Crystal	Symmetry	System	Theory	Remark	E_surf [J m-2]	experiment
Sc2V	P-6m2, #187	(11-20) surface, 9.4 Å film	GGA-PBEsol	-	1.6	-
h-WO3	P6/mmm, #191	(11-20) surface, 5.0 Å film	GGA-PBE	-	1.8	-
TiTaAl4	Amm2, #38	(010) surface, 5.8 Å film	GGA-PBE	doubtful: it includes the strain energy of another functional's geometry	1.8	-
GeNiSi	F-43m, #216	(110) surface, 9.8 Å film	PET-OMat-S (machine-learned potential)	-	0.9	-
LiAgH3	R3c, #161	(11-20) surface, 5.0 Å film	GGA-PBE	-	0.2	-
hexagonal close-packed Zn	-	(0001) surface, 12.0 Å film	PET-OMat-S (machine-learned potential)	-	0.4	surface energy = 0.4 J/m² (single crystal, (0001) face, 298 K, approximate value, cleavage)
CaZrCo4Si4	C2/m, #12	(010) surface, 5.7 Å film	SevenNet-l3i5 (machine-learned potential)	-	1.8	-
Ga2Ta3	P4/mbm, #127	(100) surface, 3.4 Å film	PET-OMAD-S (machine-learned potential)	-	2.7	-
Ga2NAs	P3m1, #156	(11-20) surface, 7.1 Å film	GGA-PBEsol	-	0.1	-
RhPt	R-3m, #166	(11-20) surface, 5.5 Å film	PET-OMAD-S (machine-learned potential)	-	2.5	-
MoGeSi	Fdd2, #43	(010) surface, 8.8 Å film	LDA	doubtful: it includes the strain energy of another functional's geometry	1.8	-
CoFe	P-6m2, #187	(11-20) surface, 7.4 Å film	r²SCAN	doubtful	3.7	-
Pt2CuAl6	I4/mmm, #139	(100) surface, 8.3 Å film	r²SCAN	-	1.5	-
MoCrO4	Cmmm, #65	(100) surface, 13.0 Å film	GGA-PBE	not the ground state	0.9	-
HfVSe4	P2_1/c, #14	(001) surface, 8.9 Å film	GGA-PBEsol	-	0.7	-
Ti3Pt2NiGe3	I-4m2, #119	(100) surface, 8.3 Å film	MACE-MPA-0 (machine-learned potential)	-	1.6	-
Na2Au2PbGe	Cm, #8	(010) surface, 9.3 Å film	PET-OMat-S (machine-learned potential)	-	0.4	-
CdO	Fm-3m	(001) surface, 4.7 Å film	MACE-MPA-0 (machine-learned potential)	-	0.5	CdO (Fm-3m): mean surface energy = 0.5 J/m² (rough surface enthalpy from heat of dissolution of powder, heat of solution calorimetry)
Pt2Pd3	Immm, #71	(001) surface, 13.9 Å film	GGA-PBEsol	-	2.1	-
PbSnSSe	R3m	(11-20) surface, 6.4 Å film	r2SCAN+rVV10	doubtful: it includes the strain energy of another functional's geometry	0.5	-
rock-salt CsCl	Fm-3m	(001) surface, 10.3 Å film	GGA-PBE	doubtful: it includes the strain energy of another functional's geometry	0.1	-
CsMn2P2	I4/mmm, #139	(101) surface, 7.4 Å film	GGA-PBE	-	0.7	-
sudburyite (PdSb)	P63/mmc	(10-10) surface, 10.6 Å film	PET-MAD-S 1.6 (machine-learned potential)	-	0.7	-
L12 ZrIr3	Pm-3m, #221	(111) surface, 9.2 Å film	r²SCAN	doubtful: it includes the strain energy of another functional's geometry	2.6	-